Computed values

Compound & Case & Functional & Remark & As 3d core-level shift (CLS) referenced to the ideal bulk crystal [eV] \\
\hline
CuAu-type In$_{0.5}$Ga$_{0.5}$As & $\mathrm{Cd_{Ga}}$, In and Ga in alternate (001) planes (the real alloy is mostly random), charge -1, atom: As with 1 Ga at 2.42 Å, 2 In at 2.59 Å and 1 Cd at 2.62 Å, 2.6 Å from the defect & HSE06 ΔSCF on r²SCAN geometries & such values missed their lab check; one k-point can split like atoms by about 0.3 eV & -0.55 \\